First-principles data

r²SCAN+rVV10 predicts that MoW3 in #223 has a calculated band-gap energy of 0.0 eV.
DFT-r2SCAN gives Be2N8Si5 in #31 a calculated band-gap energy of 5.1 eV.